We ran GGA-PBEsol on In2HfSiO7 (Cm) and found that its elastic-constant Debye temperature T_D is 370.3 K.

We ran PET-OMat-S (machine-learned potential) on TaNbAu4 (Cmmm) and found that its elastic-constant Debye temperature T_D is 252.6 K.

When Lu2PdCu (Pmc21) is calculated with r²SCAN, the elastic-constant Debye temperature T_D is 209.8 K.

We ran GGA-PBEsol on BaZn2Al (R-3m) and found that its elastic-constant Debye temperature T_D is 238.7 K.

When HfAlC2 (P4/mmm) is calculated with GGA-PBEsol, the elastic-constant Debye temperature T_D is 540.2 K.

We ran HSE on Zr4Au4Al3Ga (P-43m) and found that its elastic-constant Debye temperature T_D is 321.5 K.

We ran GGA-PBEsol on W2IrRh (I4/mmm) and found that its elastic-constant Debye temperature T_D is 431.2 K.

When NbMoAl2 (P4mm) is calculated with HISS, the elastic-constant Debye temperature T_D is 426.5 K.

We ran GFN1-xTB (tight binding) on Al3Ga3PAs5 (R3) and found that its elastic-constant Debye temperature T_D is 318.1 K.

When Zn3CuS4 (P-43m) is calculated with GGA-PBEsol, the elastic-constant Debye temperature T_D is 303.6 K.

We ran r²SCAN on Li2SiSe3 (Cmc2_1) and found that its elastic-constant Debye temperature T_D is 244.5 K.

We ran GGA-PBEsol on Y2NiZn (P4/mmm) and found that its elastic-constant Debye temperature T_D is 294.3 K.